| Compound | Theory | Remark | Result |
|---|---|---|---|
| InGaSb2(112) (P-4m2) [zincblende (110)] grown on Gd2O3(110) (Ia-3) | r2SCAN+rVV10 with HSE06 band edges | 4f levels left out | valence band offset ΔEv (positive if lower in Gd2O3) 2.44 eV; conduction band offset ΔEc (positive if lower in Gd2O3) -2.84 eV |
| Cd0.9375Mg0.0625Se0.5625Te0.4375/Hg0.5Cd0.5Se0.625Te0.375 heterojunction, strained to CdS0.4375Te0.5625 (001) | HSE06+SOC | - | conduction band offset ΔEc (positive if lower in Cd0.9375Mg0.0625Se0.5625Te0.4375) -0.673 eV; valence band offset ΔEv (positive if lower in Hg0.5Cd0.5Se0.625Te0.375) -0.217 eV; calculated bandgap of Cd0.9375Mg0.0625Se0.5625Te0.4375 1.25 eV; calculated bandgap of Hg0.5Cd0.5Se0.625Te0.375 0.360 eV |